1. Ag2ZnSiS4 [Pmn21], Al on Si's site, in the growth that favours it most: r²SCAN with HSE06 band edges defect formation energy at mid-gap 0.04 eV
2. (100) La3Au3Bi4 surface [I-43d], terminated by LaAu over 2 Bi, from the bulk band edges: HSE06 ionization energy 4.17 eV
3. (001) II-Ni4Nb2O9 surface, terminated by a half layer of Ni over O, O, O, Nb, Ni, 3 O, Ni, Nb, O, O, O and 2 Ni, from the bulk band edges: r²SCAN+U ionization energy 4.93 eV
4. iron pyroborate (Fe2B2O5) [P-1], (10-2) facet, terminated by O over O and Fe2B2O: r²SCAN+U calculated surface band gap 2.87 eV
5. Rb3GePSe7 [P-1], Cl on Se's site, site 2i at 0.47 0.48 0.7, in the growth that favours it most: r²SCAN+rVV10 with HSE06 band edges defect formation energy at mid-gap 1.07 eV
6. (010) Pr5Ni6In11 surface [Cmmm], terminated by Ni over 2 Ni: r²SCAN WF 3.99 eV
7. BiCuS2 [Pnma], Ni on Cu's site: r²SCAN+rVV10 with HSE06 band edges 300 K emission peak width (FWHM) for capture of a CBM electron by the +1 charge state 0.20 eV
8. LiBrF6 [C2/m]: r²SCAN+rVV10 E_exf per unit area 14.0 meV/Å², per-atom exfoliation energy 41 meV atom⁻¹, monolayer E_vac − E_VBM 9.30 eV, 1L electron affinity 5.33 eV
9. cubic diamond (carbon), B at a substitutional site complexed with Mg at a substitutional site: HSE06 Eb (isolated defects minus complex) for B_C[-] + Mg_C[+] + h⁺ → (B_C–Mg_C)[+] 3.03 eV, Eb (isolated defects minus complex) for B_C[-] + Mg_C[+] → (B_C–Mg_C)[0] 1.71 eV, Eb (isolated defects minus complex) for B_C[-] + Mg_C[0] → (B_C–Mg_C)[-] 0.93 eV, Eb (isolated defects minus complex) for B_C[-] + Mg_C[-] → (B_C–Mg_C)[2-] -1.06 eV
10. Zr6FeSb2 [P-62m], (0001) surface, ending in Zr3Fe over Zr3Sb2: r²SCAN WF 3.23 eV
11. Ba3(BO3)As [P6_3/mmc], F substituting for O: HSE06 (+/-) charge transition level above the VBM 2.04 eV, (+/-) charge transition level below the CBM 0.26 eV
12. wurtzite-stannite Cu2ZnGeS4 [Pmn21], Pm on Cu's site, in the growth that favours it most: r²SCAN with HSE06 band edges (remark: further charges may be stable) defect formation energy at mid-gap 3.53 eV
13. C4H2Cl2N4O2 [C2/c], S substituting for O, 8f (0.02, 0.16, 0.08), at equilibrium with the competing phases the host would decompose into: r²SCAN+rVV10 with HSE06 band edges (remark: further charges may be stable) defect formation energy at mid-gap -0.02 eV
14. (100) Zr2CuSb3 surface [P-4m2], terminated by a half layer of ZrSb2 over ZrCuSb: r²SCAN shift of the outer Zr atoms toward the vacuum, relative to the slab midplane -1.04 angstrom
15. Ge(SO3)2 [P2_1/c], Al substituting for Ge: HSE06 (0/-) charge transition level above the VBM 1.36 eV, (0/-) charge transition level below the CBM 3.71 eV
16. (10-11) Mg3BiSb surface [P3m1], terminated by Mg over Sb, from the bulk band edges: r²SCAN+rVV10 electron affinity 3.22 eV
17. Ag3PO4 [I-42m], (112) surface, ending in 3 O over Ag3P, from the bulk band edges: HSE06 ionization energy 6.93 eV
18. wurtzite GaN [P63mc], Ca on Ga's site next to interstitial H: HSE06 Eb (isolated defects minus complex) for EF at the VBM 1.10 eV, Eb (isolated defects minus complex) for EF at midgap 1.58 eV, Eb (isolated defects minus complex) for EF at the CBM 0.85 eV, Eb (isolated defects minus complex) for neutral defects 4.29 eV
19. CaZnO2 [Pna21], (010) surface, ending in O over CaZn, O, O and CaZnO: r²SCAN shift of the outer O atoms toward the vacuum, relative to the slab midplane -0.02 angstrom
20. 4H-silicon carbide, As substituting for Si complexed with Be substituting for Si: HSE06 magnetic moment (q = 0) 1 Bohr magnetons, magnetic moment (q = -1) 0 Bohr magnetons
21. orthorhombic Cu8SiSe6, Al substituting for Si, growth conditions most conducive to defect formation: r²SCAN with HSE06 band edges (remark: By its imaginary polar vibration the perfect crystal would distort at 0 K, and these numbers are for the undistorted form) defect formation energy at mid-gap 0.26 eV
22. pyrite-type iron diselenide, Fe–Se exchange defect, charge: 0: r²SCAN energy cost of swapping two nearby atoms 5.61 eV
23. Y3CuGeS7 [P63], S vacancy, site 6c at 0.1 0.58 0.26: DD-RSH-CAM (remark: further charges may be stable) (2+/0) charge transition level above the VBM 1.17 eV, (2+/0) charge transition level below the CBM 2.10 eV
24. (100) YPt2Si surface [Pnma], terminated by Y over Si: r²SCAN γ_surf 1.60 J m-2